DFT results

TaS2 (tantalum(IV) sulfide), isolated sheet | GGA-PBEsol | work function Φ 5.94 eV
Al2PSb [Pmn21, No. 31] | GGA-PBE | maximum phonon frequency at Γ (simulation cell) 405.2 cm-1
Al5GaN6 [P31m, No. 157] | GGA-PBEsol | calculated largest gap near EF 3.716 eV | calculated energy separation between the highest filled and lowest empty states 3.716 eV
Pb2HfTiO6 [Pmm2] | LDA (remark: doubtful: it includes the strain energy of another functional's geometry) | E_f -2.68 eV/atom
LaSO(110) surface [Cmce, No. 64], 8.0 Å slab | GGA-PBEsol | CBM depth below vacuum 1.74 eV
In2GaP3 [I-4m2], Mg substituting for Ga, under -1% of biaxial strain in the (001) plane (on the ordered crystal's own axes), 1 in 5 | GGA-PBEsol | calculated largest gap near EF 0.960 eV | calculated energy separation between the highest filled and lowest empty states 0.000 eV
InSc3N4(010) surface [C2/m, No. 12], 6.5 Å slab | optB88-vdW | CBM depth below vacuum 3.20 eV
magnesium metasilicate ilmenite(0001) surface, 4.6 Å slab | rigid-ion Morse (force field) | surface energy γ 1.46 J/m²
CdLaCsN2(100) surface [Cmc21, No. 36], 3.7 Å slab | GGA-PBE (remark: doubtful: it includes the strain energy of another functional's geometry) | surface energy γ 0.46 J/m²
AlInP2 [P3m1, No. 156] | GGA-PBEsol | calculated largest gap near EF 1.374 eV | calculated energy separation between the highest filled and lowest empty states 1.374 eV; vs observed: Al0.5In0.5P (alloy, F-43m): smallest direct gap = 2.61 eV (film, 6e+17 carriers per cm³, p-type cladding layer in laser structure, photoreflectance)
GaZnInO4 [R3m], N substituting for O (next to 1 Ga and 3 In), 1 in 16 | LDA (remark: doubtful: it includes the strain energy of another functional's geometry) | substitution energy E_sub 4.92 eV
BiAgS [Pnma, No. 62] | GGA-PBE | E_f -0.07 eV/atom
GaInS2 [P-3m1, No. 164], isolated sheet, 2-layer-thick film | r2SCAN+D3(BJ) | CBM depth below vacuum 4.47 eV
alpha-cristobalite silicon dioxide [P41212, No. 92], Sb incorporated on the Si sublattice (SbSi), doped with 12.5% antimony | r²SCAN | a 5.028 Å | c-axis length 7.322 Å | mean distance between the dopant and its 4 nearest neighbours 1.964 Å | per-atom volume change ΔV/V0 6.917 %
HfNi4As2 [P42/mnm], (001) surface, 3.8 Å film | r2SCAN+rVV10 | work function Φ 4.69 eV
ZnSiN2 (zinc silicon nitride) [P3m1, No. 156] | HSE06@PBE | calculated largest gap near EF 2.076 eV | calculated energy separation between the highest filled and lowest empty states 2.076 eV